Simulation summary

| Formula | Theory | Remark | n-SBH [eV] | p-SBH [eV] |
|---|---|---|---|---|
| PtCoO2(01-12) on a PbZrO3(001) substrate | r²SCAN+rVV10 with HSE06 band edges | this method failed a lab check: a barrier's change between two metals on one substrate | 1.62 | 1.91 |